{"compound": "a-InGaZnO₄", "system": "Zn atom (bonded to 4 O; 3.54 Å from the defect) at interstitial H (charge -1; as H on metal; nearest metals Zn at 1.6 Å, Ga at 1.7 Å, Zn at 3.0 Å, Zn at 3.2 Å and Ga at 3.3 Å)", "method": "r2SCAN meta-GGA", "remark": "such values missed their lab check; a learned potential made the glass; usually not the lowest form at this charge", "⁶⁷Zn quadrupolar coupling constant C_Q [MHz]": -17.9, "asymmetry parameter of the nuclear quadrupole interaction": 0.62}